1. trigonal BaTa2O6 (space group P-31m, #162): LDA formation energy per atom -3.31 eV/atom
2. AgHg2InTe2Se2 (space group Fmm2): LAK (remark: doubtful: the gap is so narrow that the bands may be crossed or inverted) calculated band gap 0.10 eV
3. trigonal BaInO6I (space group P312, #149): B3LYP (remark: without LO-TO splitting) highest optical phonon frequency at Γ 683 cm-1
4. monoclinic In2Al4AsP3Sb2 (space group C2, #5): PET-OMat-S+D3(BJ) (machine-learned potential) formation energy per atom -0.25 eV/atom
5. rhombohedral SrCaBi2O6 (space group R3, #146): r2SCAN static dielectric constant κ 21.0
6. orthorhombic VWMo2Si8 (space group Pmmm, #47): r2SCAN+SOC formation energy per atom -0.41 eV/atom
7. AgAlS2 (space group P-4m2): r2SCAN formation energy per atom -0.89 eV/atom
8. ilmenite-type MgGeO3: r2SCAN+D3(BJ)-ATM lowest optical-branch frequency at the BZ center (negative for an imaginary mode) 206.2 cm-1, mean electronic dielectric constant ε∞ 3.372, directionally averaged long-wavelength refractive index 1.836, refractive index difference ne − no -0.081 [measured: MgGeO3 (phase not stated): refractive index = 1.755 (at 589 nm, middle principal value)]